{"formula": "NbPtGe", "sg": "P63mc", "xc": "PET-OMAD-S (machine-learned potential)", "average volume per atom [Å3/atom]": 16.0}
{"formula": "Zn2Mg3Se5", "sg": "I-4m2, No. 119", "xc": "r²SCAN", "lowest ω_opt(Γ) (< 0 if imaginary) [cm⁻¹]": 50.83}